{"compound": "wurtzite AlN", "space_group": "P63mc", "system": "Si on Al's site next to Zn on Al's site, charge 0, C1 symmetry, atom: the defect's Si, with 4 N as neighbours", "method": "r2SCAN", "largest principal self-force constant with all other atoms frozen [eV/Å²]": 35.4, "intermediate principal value of the onsite force-constant tensor Φ_ii (all other atoms clamped) [eV/Å²]": 30.1, "smallest eigenvalue of the on-site force-constant matrix with all other atoms held fixed [eV/Å²]": 28.9}